Computed values

Calculations on the reaction Co(iPr-dad)2* → Co(iPr-dad)* + iPr-dad* on Al/Co-terminated CoAl(110) (iPr-dad: 1,4-diisopropyl-1,4-diazabutadiene) with harmonic transition-state theory on r2SCAN+rVV10//rev-vdW-DF2 (remark: the same calculation in rev-vdW-DF2 missed its lab check on barriers; the energy of spin polarization is rev-vdW-DF2's; may be off by tenths of an eV, from the treatment of spin; may be too high, as its change with spin is borrowed; DFT didn't follow the whole path; the slab's lower magnetic state isn't used) yield a log10 of the forward rate constant in s⁻¹ at 200 °C of 4.7, a log10 of the forward rate constant in s⁻¹ at 300 °C of 6.5, a log10 of the forward rate constant in s⁻¹ at 400 °C of 7.7 and a 300 °C reverse rate constant per site at unit coverages, log10(k/s⁻¹) of -17.1.
With harmonic transition-state theory on RPBE//rev-vdW-DF2, we obtain for the AlH3F* + TiF3* ⟶ TiHF3* + AlH2F* step at the Al-terminated γ-TiAl (110) slab (remark: a bond is so stretched that an adsorbate may be little more than its pieces; may include the slab's own magnetism; the barrier may be far too high, as the path may not begin at the reactant's lowest pose; the path may not begin at the reactant's pose) a log10 k_fwd (s⁻¹ per site, unit coverages) at 200 °C of 6.0, a log10 k_fwd (s⁻¹ per site, unit coverages) at 300 °C of 7.1 and a log10 k_fwd (s⁻¹ per site, unit coverages) at 400 °C of 7.9.
With harmonic transition-state theory on RPBE//rev-vdW-DF2, we obtain for the reaction Ru(C2H5)Cp(CO)2* + H* → RuCp(CO)2* + C2H6* on Ru(0001) a log10 k_fwd (s⁻¹ per site, unit coverages) at 200 °C of 1.6, a log10 k_fwd (s⁻¹ per site, unit coverages) at 300 °C of 3.7, a log10 k_fwd (s⁻¹ per site, unit coverages) at 400 °C of 5.1 and a 300 °C reverse rate constant per site at unit coverages, log10(k/s⁻¹) of -9.1.
With harmonic transition-state theory on rev-vdW-DF2, we obtain for the bond scission of adsorbed SiHF2 that gives SiF2* and H* on rhodium (111) (remark: this method missed its lab check on barriers; the saddle is mainly another motion than the bond's breaking) a log10 of the forward rate constant in s⁻¹ at 200 °C of 12.1, a log10 of the forward rate constant in s⁻¹ at 300 °C of 12.1, a log10 of the forward rate constant in s⁻¹ at 400 °C of 12.1 and a 300 °C reverse rate constant per site at unit coverages, log10(k/s⁻¹) of 3.1.
Calculations on N(CH3)2 loss from MoO(N(CH3)2)* to give MoO* + N(CH3)2* on molybdenum (321) with harmonic transition-state theory on rev-vdW-DF2 (remark: this method missed its lab check on barriers) yield a log10 of the forward rate constant in s⁻¹ at 200 °C of 6.4, a log10 of the forward rate constant in s⁻¹ at 300 °C of 7.5, a log10 of the forward rate constant in s⁻¹ at 400 °C of 8.4 and a 300 °C reverse rate constant per site at unit coverages, log10(k/s⁻¹) of 3.2.
Calculations on the reaction SiH3* → SiH2* + H* on Si-terminated C49-TiSi2(021) (axes a < c < b) with harmonic transition-state theory on r2SCAN+rVV10//rev-vdW-DF2 (remark: the same calculation in rev-vdW-DF2 missed its lab check on barriers) yield a log10 of the forward rate constant in s⁻¹ at 200 °C of 7.0, a log10 of the forward rate constant in s⁻¹ at 300 °C of 8.1, a log10 of the forward rate constant in s⁻¹ at 400 °C of 8.9 and a 300 °C reverse rate constant per site at unit coverages, log10(k/s⁻¹) of 6.5.
Calculations on the reaction of adsorbed Mo(NH2)F4 with adsorbed H to produce adsorbed Mo(NH2)F3 and HF on the Mo/N-terminated (001) surface of β-Mo2N with harmonic transition-state theory on optB88-vdW//rev-vdW-DF2 (remark: the same calculation in rev-vdW-DF2 missed its lab check on barriers; the barrier may be too low, as DFT didn't follow the whole path) yield a log10 k_fwd (s⁻¹ per site, unit coverages) at 200 °C of -8.1, a log10 k_fwd (s⁻¹ per site, unit coverages) at 300 °C of -4.2, a log10 k_fwd (s⁻¹ per site, unit coverages) at 400 °C of -1.4 and a 300 °C reverse rate constant per site at unit coverages, log10(k/s⁻¹) of 5.6.
With harmonic transition-state theory on optB88-vdW//rev-vdW-DF2, we obtain for loss of one Cl atom from adsorbed SiClN(CH3)2 to the surface, forming SiN(CH3)2* and Cl*, on Si-terminated Mo5Si3(110) (remark: the same calculation in rev-vdW-DF2 missed its lab check on barriers) a log10 of the forward rate constant in s⁻¹ at 200 °C of 7.1, a log10 of the forward rate constant in s⁻¹ at 300 °C of 8.1, a log10 of the forward rate constant in s⁻¹ at 400 °C of 8.8 and a 300 °C reverse rate constant per site at unit coverages, log10(k/s⁻¹) of 4.0.
With harmonic transition-state theory on rev-vdW-DF2, we obtain for the loss of one H atom from adsorbed CH3O to the Co/Si-terminated CoSi2(110) surface, leaving HCHO* and H* (remark: this method missed its lab check on barriers; the barrier may be too low, as DFT didn't follow the whole path) a log10 of the forward rate constant in s⁻¹ at 200 °C of -0.7, a log10 of the forward rate constant in s⁻¹ at 300 °C of 1.5, a log10 of the forward rate constant in s⁻¹ at 400 °C of 3.0 and a 300 °C reverse rate constant per site at unit coverages, log10(k/s⁻¹) of 4.2.
Calculations on CCCC* dissociation into CCC* and C* on the Si-terminated TaSi2(10-12) surface with harmonic transition-state theory on RPBE//rev-vdW-DF2 (remark: the surface itself rearranges) yield a log10 of the forward rate constant in s⁻¹ at 200 °C of -4.2, a log10 of the forward rate constant in s⁻¹ at 300 °C of -1.1 and a log10 of the forward rate constant in s⁻¹ at 400 °C of 1.1.
Calculations on Al/Ni-terminated NiAl(110): AlH2(N(CH3)2)* -> AlH2* + N(CH3)2* with harmonic transition-state theory on rev-vdW-DF2 (remark: this method missed its lab check on barriers) yield a log10 of the forward rate constant in s⁻¹ at 200 °C of 1.9, a log10 of the forward rate constant in s⁻¹ at 300 °C of 3.8, a log10 of the forward rate constant in s⁻¹ at 400 °C of 5.2, a 300 °C reverse rate constant per site at unit coverages, log10(k/s⁻¹) of 10.4 and a log10 of the reaction probability per gas-surface collision at 300 °C of 0.0.
Calculations on the reaction SiCl3CH3* → SiCl2CH3* + Cl* on W(110) with harmonic transition-state theory on optB88-vdW//rev-vdW-DF2 (remark: the same calculation in rev-vdW-DF2 missed its lab check on barriers) yield a log10 of the forward rate constant in s⁻¹ at 200 °C of 9.8, a log10 of the forward rate constant in s⁻¹ at 300 °C of 10.3, a log10 of the forward rate constant in s⁻¹ at 400 °C of 10.6, a 300 °C reverse rate constant per site at unit coverages, log10(k/s⁻¹) of -9.4 and a log10 of the reaction probability per gas-surface collision at 300 °C of -0.5.